Computed values

We ran PET-OMat-S (machine-learned potential) on Cd substituting for In in Np2Pd2In in P4/mbm (1 in 6) (remark: not the ground state) and found that its substitution energy is 0.44 eV.
We ran DFT-PBEsol on a 2D form of Sn3Ge3S4Se8 and found that its theoretical bandgap is 0.32 eV.
We ran r2SCAN+rVV10 on a 2D form of hafnium disulfide in R-3m (2-layer) and found that its directional harmonic mean hole mass ⟨1/mh*⟩⁻¹ is 0.269 m₀.
When the (100) surface of Cu2CdSiS4 in I-42m (5.4 Å film) is calculated with DFT (LDA), the IP is 5.63 eV.
When a (0001) surface slab of CrAl3 (approximately 9 Å thick) is calculated with DFT (LDA), the electronic density of states near the Fermi level (within about 0.2 eV) is 0.552 states/eV per atom, the spin polarization near EF is 14.49 % and the max. atomic spin moment ms is 1.978 Bohr magnetons.
We ran DFT-PBEsol on Er2RuAu3Sn2 in P-4m2 (remark: doubtful: the cell and its end members may not have kept one structure) and found that its ErAu2Sn–ErRu2Sn mixing energy (Fm-3m endmembers as reference) is 94.98 meV/atom.
We ran SOGGA on the (100) surface of Pd2NiF8 in C2/m (4.5 Å film) (remark: not the ground state; doubtful) and found that its net magnetization is 0.12 Bohr magnetons per atom.
We ran DFT-r2SCAN on ZrTiN2 in P-3m1 and found that its V/N is 10.8 Å3/atom.
When Ta3TiMo2Pt2 in I4mm is calculated with PET-OMAD-S (machine-learned potential) (remark: doubtful: the cell and its end members may not have kept one structure), the Ti2MoPt–Ta2MoPt mixing energy (P4/mmm endmembers as reference) is -10.66 meV/atom.
When Ti2VO6 in C222 is calculated with DFT-r2SCAN, the lattice parameter along the a axis is 5.644 Å, the unit-cell edge length b is 9.880 Å and the length of lattice vector c is 6.241 Å.
When ordered In0.4Al0.6P in C2 is calculated with MACE-MPA-0 (machine-learned potential), the heat of formation is -0.47 eV atom⁻¹.
When VCo3Ni4 in I4/mmm is calculated with MACE-MPA-0 (machine-learned potential), the V/N is 11.1 Å3/atom.